According to PET-OMAD-S (machine-learned potential), a (1 0 0) slab of CoNiB2 (cobalt nickel boride) [C2/m] (7.2 Å thick film) has a surface formation energy of 2.4 J m⁻². According to PET-OMat-S (machine-learned potential), a (11-20) slab of GaVGe2 (gallium vanadium germanide) [P3m1] (8.2 Å thick film) has a surface formation energy of 0.4 J m⁻². At the AM05 level, a (0 0 1) slab of galena (lead sulfide) (9.0 Å thick film) shows a surface formation energy of 0.2 J m⁻². At the r²SCAN level, a (11-20) slab of IrPtAu2 intermetallic [P-6m2] (6.9 Å thick film) shows a surface formation energy of 1.4 J m⁻². At the GGA-PBE level, a (0 0 1) slab of Ti3CuAl2 intermetallic [P2/m] (6.8 Å thick film) shows a surface formation energy of 1.8 J m⁻². According to GGA-PBE, the (11-20) iron palladium surface [R-3m] (4.1 Å thick film) has a surface formation energy of 1.7 J m⁻². At the GGA-PBE level, the (0 0 1) face-centered cubic palladium surface (7.7 Å thick film) (remark: doubtful: it includes the strain energy of another functional's geometry) shows a surface formation energy of 1.5 J m⁻². As measured, Pd (fcc, Fm-3m) has a mean surface energy of 2.1 J/m². According to GGA-PBEsol, the (1 0 0) scandium aluminate surface [C2/m] (18.5 Å thick film) has a surface formation energy of 0.6 J m⁻².